DFT results

We ran HSE06 on r2SCAN+rVV10 geometries on polar orthorhombic (Pca21) Hf$_{0.5}$Zr$_{0.5}$O$_2$ with Zn on 3.12% of the cation sites and compensating vacancies on 1.56% of the O sites ((111) film at -2% biaxial strain, one quasi-random Zr16Hf15ZnO63 cell, uniform polarization reversal with oxygen crossing the cation planes, through Pbcm) (remark: not checked against measurements) and found that its ferroelectric switching energy barrier is 155.5 meV per formula unit.